## (O2)_i in amorphous In–Ga–Zn–O (In:Ga:Zn = 3:2:1)
r²SCAN results
remark: a learned potential made the glass; not checked against measurements, and a related check on crystals missed
standard deviation of the (0/-2) charge transition level across sites adjacent to voids: 0.18 eV
standard deviation of the (0/-1) charge transition level across sites adjacent to voids: 0.32 eV
standard deviation of the (-1/-2) charge transition level across sites adjacent to voids: 0.20 eV

## the gas-phase reaction SbCl → Sb + Cl
PBE0-D3(BJ) results
Sb-L bond length in the reactant (L = leaving ligand, bound through Cl): 2.338 Å
total Wiberg-Mayer bond order to the leaving ligand: 1.02
k_rel (relaxed force constant) of the bond undergoing dissociation: 224 N/m
sum of Bader atomic charges over the leaving ligand in the reactant: -0.55 e
vertical electronic dissociation energy (unrelaxed fragments): 314 kJ/mol